First-principles data

Crystal & Case & Functional & Remark & Segregation energy from an interstitial site in bulk MoSi2 (negative if bound) (mean per solute atom) [eV] \\
\hline
Cl at the asymmetric 60° grain boundary (-9 3 4)/(-5 -1 20) in C11b MoSi2 & lowest arrangement found, 3.32 solute atoms per nm² & r²SCAN & not checked against measurements; the solute changed the boundary's structure; counted from an added atom in the bulk, though it's lower there on a host's site; may not be converged with the cell's size; a lower structure may exist & -7.89 \\